Computed values

Q: What does r2SCAN give for RhSnRuO6 (P42nm)?
A: The Fermi-level DOS projected onto Rh 4d orbitals (per eV per Rh atom) is 0.68, the Fermi-level DOS projected onto Sn 5s orbitals (per eV per Sn atom) is 0.006, the Fermi-level DOS projected onto Sn 5p orbitals (per eV per Sn atom) is 0.021, the Fermi-level DOS projected onto Ru 4d orbitals (per eV per Ru atom) is 0.62 and the Fermi-level DOS projected onto O 2p orbitals (per eV per O atom) is 0.15.

Q: What does r²SCAN+rVV10 give for Y6Te5S (C2/m)?
A: The Fermi-level DOS projected onto Y 4d orbitals (per eV per Y atom) is 0.30, the Fermi-level DOS projected onto Te 5s orbitals (per eV per Te atom) is 0.002, the Fermi-level DOS projected onto Te 5p orbitals (per eV per Te atom) is 0.024 and the Fermi-level DOS projected onto S 3p orbitals (per eV per S atom) is 0.009.

Q: What does r2SCAN give for CaAg3Ga2 (Cmmm)?
A: The Fermi-level DOS projected onto Ca 3d orbitals (per eV per Ca atom) is 0.43, the Fermi-level DOS projected onto Ag 4d orbitals (per eV per Ag atom) is 0.053, the Fermi-level DOS projected onto Ga 4s orbitals (per eV per Ga atom) is 0.069 and the Fermi-level DOS projected onto Ga 4p orbitals (per eV per Ga atom) is 0.42.

Q: What does r²SCAN+rVV10 give for Ba8Rh2Pt (C2/m)?
A: The Fermi-level DOS projected onto Ba 5d orbitals (per eV per Ba atom) is 0.63, the Fermi-level DOS projected onto Rh 4d orbitals (per eV per Rh atom) is 0.15 and the Fermi-level DOS projected onto Pt 5d orbitals (per eV per Pt atom) is 0.095.

Task: estimate the r²SCAN+rVV10 result for In3SnSe6 (P2_1/m).
Answer: Fermi-level DOS projected onto In 5s orbitals (per eV per In atom) 0.010, Fermi-level DOS projected onto In 5p orbitals (per eV per In atom) 0.016, Fermi-level DOS projected onto Sn 5s orbitals (per eV per Sn atom) 0.20, Fermi-level DOS projected onto Sn 5p orbitals (per eV per Sn atom) 0.069 and Fermi-level DOS projected onto Se 4p orbitals (per eV per Se atom) 0.13

Q: What does r2SCAN give for La5Sc2Mg (I4mm)?
A: The Fermi-level DOS projected onto La 5d orbitals (per eV per La atom) is 0.78, the Fermi-level DOS projected onto La 4f orbitals (per eV per La atom) is 0.10 and the Fermi-level DOS projected onto Sc 3d orbitals (per eV per Sc atom) is 1.02.

Q: What does r²SCAN+rVV10 give for Ba3Ce2PaP6 (C2/m)?
A: The Fermi-level DOS projected onto Ba 5d orbitals (per eV per Ba atom) is 0.034, the Fermi-level DOS projected onto Ce 5d orbitals (per eV per Ce atom) is 0.019, the Fermi-level DOS projected onto Ce 4f orbitals (per eV per Ce atom) is 5.20, the Fermi-level DOS projected onto Pa 6d orbitals (per eV per Pa atom) is 0.013, the Fermi-level DOS projected onto Pa 5f orbitals (per eV per Pa atom) is 0.050 and the Fermi-level DOS projected onto P 3p orbitals (per eV per P atom) is 0.010.

Task: estimate the r2SCAN result for Ta2V3Fe (R-3m).
Answer: Fermi-level DOS projected onto Ta 5d orbitals (per eV per Ta atom) 0.61, Fermi-level DOS projected onto V 3d orbitals (per eV per V atom) 0.77 and Fermi-level DOS projected onto Fe 3d orbitals (per eV per Fe atom) 0.76

Task: estimate the r2SCAN result for Sc2PdCu2 (P4/mbm).
Answer: Fermi-level DOS projected onto Sc 3d orbitals (per eV per Sc atom) 1.17, Fermi-level DOS projected onto Pd 4d orbitals (per eV per Pd atom) 0.13 and Fermi-level DOS projected onto Cu 3d orbitals (per eV per Cu atom) 0.081

Q: What does r2SCAN give for V5Al2 (C2/m)?
A: The Fermi-level DOS projected onto V 3d orbitals (per eV per V atom) is 0.68 and the Fermi-level DOS projected onto Al 3p orbitals (per eV per Al atom) is 0.14.

Q: What does r2SCAN give for Ta2MnPt9 (P4/mmm)?
A: The Fermi-level DOS projected onto Ta 5d orbitals (per eV per Ta atom) is 0.18, the Fermi-level DOS projected onto Mn 3d orbitals (per eV per Mn atom) is 0.011 and the Fermi-level DOS projected onto Pt 5d orbitals (per eV per Pt atom) is 0.046.

Q: What does r2SCAN give for La2Ir3PtSi4 (P-4m2)?
A: The Fermi-level DOS projected onto La 5d orbitals (per eV per La atom) is 0.61, the Fermi-level DOS projected onto La 4f orbitals (per eV per La atom) is 0.073, the Fermi-level DOS projected onto Ir 5d orbitals (per eV per Ir atom) is 0.45, the Fermi-level DOS projected onto Pt 5d orbitals (per eV per Pt atom) is 0.27 and the Fermi-level DOS projected onto Si 3p orbitals (per eV per Si atom) is 0.33.